Within RPBE//r2SCAN+rVV10, the reaction Si2Cl6(g) → SiCl3* + SiCl3* (dissociative adsorption) at two bonded surface atoms (bare Ge and bare Ge) on otherwise H-saturated Ge(110) (cell cross-section 1.36 nm² parallel to the surface) (remark: not checked against measurements) is found to have an adsorption energy before reaction (negative if bound) of 0.34 eV and a reaction energy (from the separated reactants to the product) of 0.42 eV. The etch step F2(g) → F (near the surface, with no covalent bond to it) + F (on the site's own Si), with none of the surface's bonds parted, where F isn't free, but shares its unpaired electron with O, 2.1 Å away (the first reaction of F2 near the Si-O back bond of (*O)3SiF) on OH-terminated α-cristobalite SiO2(101) (4.9 single silanols/nm²) (simulation cell with a 1.63 nm² cross-section parallel to the surface) was studied in rev-vdW-DF2//r2SCAN+rVV10 (remark: not checked against measurements), where its adsorption energy before reaction (negative if bound) equals -0.22 eV. The reaction Si-H* + WCl5 → Si-WCl4* + HCl (ligand exchange on a hydrogen-ended surface) on H-saturated Si(100)-2×1 (two H per dimer, one on each Si) (calculated in a cell of 1.18 square nanometers) was studied in rev-vdW-DF2//r2SCAN+rVV10 (remark: not checked against measurements), where its adsorption energy before reaction (negative if bound) equals -0.81 eV, its reaction energy (from the separated reactants to the separated products) equals -0.18 eV, its reaction energy (from the separated reactants to the adsorbed products, before desorption) equals -0.11 eV and its desorption energy of the gaseous product equals -0.06 eV. Within r2SCAN+rVV10, the etch step *AlF2 + HF(g) → *AlF2-F + H (on 1 O) (HF splitting its H-F bond) on a-Al2O3 with 7.2 F atoms/nm² (Al site starting with two Al–F bonds (1.65, 1.72 Å) and two Al–O bonds (1.79, 1.82 Å), 1.11 nm² periodic cell) (remark: not checked against measurements; one patch of a glass that a learned potential made; one site of one small amorphous model; the surface is metastable, as it has a lower form) is found to have an adsorption energy before reaction (negative if bound) of -1.01 eV and a reaction energy (from the separated reactants to the product) of -1.10 eV. Within r2SCAN+rVV10, the reaction Hf-N-H* + TiCl4 → Hf-N-TiCl3* + HCl (next cycle's ligand exchange; following N-H* + HfCl4 → N-HfCl3* + HCl and then N-HfCl3* + NH3 → N-HfCl2(NH2)* + HCl and then N-HfCl2(NH2)* + NH3 → N-HfCl(NH2)2* + HCl and then N-HfCl(NH2)2* + NH3 → N-Hf(NH2)3* + HCl; the grafted Hf is bonded to one N and two NH2 of the surface) on β-Si3N4(0001) with 6.0 surface NH2 and 6.0 surface NH species per square nanometre (cell cross-section 1.50 nm² parallel to the surface) (remark: not checked against measurements) is found to have an adsorption energy before reaction (negative if bound) of -2.18 eV, a reaction energy (from the separated reactants to the separated products) of -0.90 eV, a reaction energy (from the separated reactants to the separated products, at the best site found) of -1.00 eV, a reaction energy (from the separated reactants to the adsorbed products, before desorption) of -2.06 eV and a desorption energy of the gaseous product of 1.16 eV.